Calculations on Ga2Ag2SeS3 [P1, triclinic] with MACE-MPA-0 (machine-learned potential) yield an average volume per atom of 23.1 Å³ per atom.
With PET-OMat-S (machine-learned potential), we obtain for PtPbCSn [P3m1] (at 12 GPa) an average volume per atom of 19.0 Å³ per atom.
With DFT-PBEsol, we obtain for CrTiVN3 [P3m1] (remark: doubtful: this method may have relaxed the cell to another structure than the given one) an average volume per atom of 8.6 Å³ per atom.
Calculations on AlGa3InN5 [Cm, monoclinic] (+3% [100] uniaxial strain) with GFN1-xTB (tight binding) yield an average volume per atom of 13.7 Å³ per atom.